Simulation summary

4H-silicon carbide, Hg_Si center, 4H polytype, charge 0, spin 1, on the hexagonal site of Si, about Cs symmetry, nucleus: Si with 4 C at 1.85 to 1.89 Å, 1.85 Å from the atom with the most spin, mean of 4 alike | hybrid DFT (HSE06) (remark: the isotropic part lacks core polarization) | isotropic part of the ²⁹Si hyperfine tensor: 10.0 MHz | ²⁹Si dipolar hyperfine coupling T (A∥ = a_iso + 2T): -0.22 MHz
silicon-I, Sb_Si-Au_Si associate, charge +1, spin 1/2, about Cs symmetry, nucleus: Si with 4 Si at 2.35 to 2.37 Å, 6.07 Å from the atom with the most spin, mean of 2 alike | DD-PBE0 on HSE06 geometries (remark: the ground state is unsure; the isotropic part lacks core polarization) | isotropic part of the ²⁹Si hyperfine tensor: -14.0 MHz | ²⁹Si dipolar hyperfine coupling T (A∥ = a_iso + 2T): -4.38 MHz